Computed values

CaB2Se4 (space group Cccm)
functional: MACE-MPA-0 (machine-learned potential)
bulk modulus K: 39 GPa

Be3MgSe4 (space group P-43m)
functional: PBEsol
bulk modulus K: 69 GPa

RhKS2 (space group R3m)
functional: BEEF-vdW
bulk modulus K: 62 GPa

Au4MnNb5 (space group P4/mmm)
functional: PET-OMat-S (machine-learned potential)
bulk modulus K: 177 GPa